Computed values

InGaAlN3 (#8) was studied in DSH, where its calculated energy band gap equals 2.87 eV.

Ba2Sr2P2O (I4/mmm) was studied in DD-r2SCANH, where its calculated energy band gap equals 1.60 eV.

Within DFT (LDA), rock-salt LaP (Fm-3m) is found to have a calculated energy band gap of 0.00 eV.

Within DFT (r2SCAN), L21 FeCo2Ge (+2.4% strain applied along the [110] axis) is found to have a calculated energy band gap of 0.00 eV.

Within MS0, SnPbGe4S2Te4 (Cm) is found to have a calculated energy band gap of 0.60 eV.

AgTlSe2O8 (#12) was studied in hybrid DFT (HSE06), where its calculated energy band gap equals 1.57 eV.

BaYTe2F (#123) (at the lattice parameters of BaYSe2F) was studied in hybrid DFT (HSE06), where its calculated energy band gap equals 1.07 eV.

LuHAt2 (P63/mmc) was studied in DD-RSH-CAM, where its calculated energy band gap equals 3.53 eV.

Within DD-r2SCANH, SrCa5P3At3 (#8) (at 6 GPa) is found to have a calculated energy band gap of 2.56 eV.

ordered ZnS0.8Se0.2 (#160) was studied in DFT-PBEsol, where its calculated energy band gap equals 1.54 eV.

La5YAu4Ag2 (#107) was studied in WC, where its calculated energy band gap equals 0.00 eV.

InGa2Te2Se (#8) was studied in rVV10, where its calculated energy band gap equals 0.40 eV.